DFT results

revTPSS gives Cd2Au2InSn (P-4m2) (remark: doubtful: it includes the strain energy of another functional's geometry) an energy of mixing ΔE<sub>mix</sub> (reference states: CdAuSn and CdAuIn, both in space group F-43m) of 2.139 meV/atom.